Calculated properties

With DFT-PBEsol, we obtain for zincblende CdSe (space group #216) (biaxial ε∥ = -0.75%, (111) plane) a lattice constant a of 6.074 Å, a density of 5.674 g/cm³, a mean distance to the nearest neighbour of 2.629 Å, a shortest distance from Cd to its first shell of neighbours of 2.629 Å, a longest distance from Cd to its first shell of neighbours of 2.633 Å and a strain normal to the (111) plane of 0.691 %. Experiment gives unstrained CdSe (sphalerite, F-43m) a = 6.05 Å (298 K). Experiment gives unstrained CdSe (zinc blende, F-43m) a density of 5.66 g/cm³. With DFT-PBEsol, we obtain for CrN2Nb (space group #123) a net moment of 0.6 μB/atom. With HSE06@PBE, we obtain for Cd2S3Zn (space group #156) (fixed Cd2ZnSe3 cell) a computed band gap of 1.7 eV. With PBEsol+D3, we obtain for Hg2SSe (space group P-4m2) (+1% biaxial strain in the (001) plane) a volume of 26 Å³/atom.